{"compound": "FeMnNiPt", "space_group": "Pmmm, #47", "method": "DFT (PBEsol)", "electronic density of states near the Fermi level (within about 0.2 eV) [states/eV per atom]": 1.039, "near-EF spin polarization [%]": -46.99, "max. atomic spin moment ms [μ_B]": 3.301}
{"compound": "L10 CuNi", "space_group": "P4/mmm, #123", "system": "-0.8% biaxial strain in the (001) plane", "method": "PET-OMat-S (machine-learned potential)", "lowest ω_opt(Γ) (< 0 if imaginary) [1/cm]": 195.7}
{"compound": "GaInO6Y2", "space_group": "P-6m2, #187", "system": "at 2 GPa", "method": "DFT (PBEsol)", "volume strain εV [%]": -1.184}
{"compound": "In2STe", "space_group": "Fmmm, #69", "system": "+3% biaxial strain in the (010) plane", "method": "r2SCAN meta-GGA", "E_strained − E_unstrained [meV atom⁻¹]": 9.471, "mean in-plane stress σ∥ (positive = tensile) [GPa]": 1.644}
{"compound": "Ga2InO6Sc", "space_group": "R3, #146", "system": "R3 order with 38% unlike pairs", "method": "DFT (PBEsol)", "ρ [g/cm3]": 6.021, "average nearest-neighbor distance ⟨dNN⟩ [Å]": 1.975, "lattice constant a [Å]": 5.203, "c-axis lattice parameter [Å]": 27.89}
{"compound": "delta3-molybdenum mononitride", "system": "+1% biaxial strain in the (0001) plane", "method": "PET-OMat-S (machine-learned potential)", "E_strained − E_unstrained [meV atom⁻¹]": 3.272, "mean in-plane stress σ∥ (positive = tensile) [GPa]": 5.098}
{"compound": "Co8CuNbTi2", "space_group": "Pmm2, #25", "system": "-2% biaxial strain in the (001) plane", "method": "r2SCAN meta-GGA", "maximum first-shell Co–neighbour separation r_max [Å]": 2.785, "strain along the (001) plane normal [%]": 2.026}
{"compound": "Hf3O8Zr", "space_group": "P-4m2, #115", "system": "-0.75% biaxial strain in the (100) plane", "method": "DFT (PBEsol)", "c-axis lattice parameter [Å]": 10.21, "ρ [g/cm3]": 9.699, "average nearest-neighbor distance ⟨dNN⟩ [Å]": 2.062, "minimum first-shell distance around Zr [Å]": 2.066, "maximum first-shell Zr–neighbour separation r_max [Å]": 2.078, "strain along the (100) plane normal [%]": 0.599}
{"compound": "Ga3InSe4", "space_group": "Cm, #8", "system": "+0.75% uniaxial strain along [100]", "method": "PBE+D3", "direction-averaged hole mass mh (harmonic mean) [m_0]": 0.197}
{"compound": "CaF6NiZn", "space_group": "P-31c, #163", "method": "PBE+U", "volume [A^3/atom]": 13.3}
{"compound": "Pb3C5", "space_group": "Cm", "method": "rev-vdW-DF2", "ρ [g/cm3]": 7.578, "average nearest-neighbor distance ⟨dNN⟩ [Å]": 1.730, "lattice constant a [Å]": 13.66, "lattice constant b [Å]": 3.012, "c-axis lattice parameter [Å]": 7.367, "cell angle beta (conventional cell) [°]": 99.81}
{"compound": "P2S2Se", "system": "2D sheet, on the lattice of As2SeS2", "method": "DFT (PBE)", "average nearest-neighbor distance ⟨dNN⟩ [Å]": 2.197, "thickness excluding van der Waals radii [Å]": 2.807, "average of the 3 shortest interatomic distances from the P site [Å]": 2.223}
{"compound": "Co3NiSi8", "space_group": "R-3m, #166", "system": "+1% uniaxial strain along [11-20]", "method": "GFN1-xTB (tight binding)", "volume [A^3/atom]": 13.9}
{"compound": "MgBe2Zn3Se6", "space_group": "P31m", "method": "PET-OMat-S+D3(BJ) (machine-learned potential)", "volume [A^3/atom]": 21.0}
{"compound": "cubic spinel In2O4Zn", "method": "DFT-LDA", "remark": "doubtful: it includes the strain energy of another functional's geometry", "formation energy from the elements [eV per atom]": -1.71}
{"compound": "B3COs2", "space_group": "Pmn21, #31", "system": "at 8 GPa", "method": "DFT (PBEsol)", "electronic density of states near the Fermi level (within about 0.4 eV) [states/eV per atom]": 0.353}
{"compound": "GeO8Si2Sn", "space_group": "Cmm2, #35", "method": "AM05", "me* [m_0]": 0.30}
{"compound": "ZrWSe2S2", "space_group": "P3m1", "method": "GFN1-xTB (tight binding)", "remark": "doubtful: it relaxed to a cell whose proportions differ from the given one's by over 8%", "volume [A^3/atom]": 20.1}
{"compound": "La2NiCuSb4", "space_group": "P-4m2", "method": "PET-OMat-S (machine-learned potential)", "lowest ω_opt(Γ) (< 0 if imaginary) [1/cm]": 12.36}
{"compound": "CdCo2O3", "space_group": "C2/m, #12", "method": "DFT (PBE)", "volume [A^3/atom]": 10.7}
{"compound": "SnMoS4", "space_group": "Imma", "system": "at 1 GPa", "method": "DFT (PBEsol)", "maximum first-shell Mo–neighbour separation r_max [Å]": 2.415, "volume strain εV [%]": -2.828}
{"compound": "MoSe6TaV2", "space_group": "R3, #146", "system": "+2.25% biaxial strain in the (0001) plane", "method": "DFT (PBE)", "remark": "doubtful: the average over energy may be far from the value at the Fermi level itself, and can even change the other way", "near-EF spin polarization [%]": 19.33}
{"compound": "GeO4Sn", "space_group": "Cmmm, #65", "system": "-0.8% uniaxial strain along [100]", "method": "rigid-ion Morse (force field)", "volume [A^3/atom]": 10.6}
{"compound": "PZT 50/50", "space_group": "Pmm2, #25", "method": "SevenNet-0 (machine-learned potential)", "remark": "without LO-TO splitting", "highest phonon wavenumber at q = 0 (without LO–TO splitting) [1/cm]": 714}